amorphous InGaZnO4 (a-InGaZnO4), In atom (bonded to 6 O; 3.10 Å from the defect) at interstitial H (charge -1; as H on metal; nearest metals In at 1.9 Å, Zn at 2.1 Å, Ga at 2.1 Å, Zn at 2.3 Å and In at 3.1 Å) by HSE06 on r2SCAN geometries (remark: such values missed their lab check, which had only other elements; a learned potential made the glass; usually not the lowest form at this charge) → QCC C_Q for In-115 160 MHz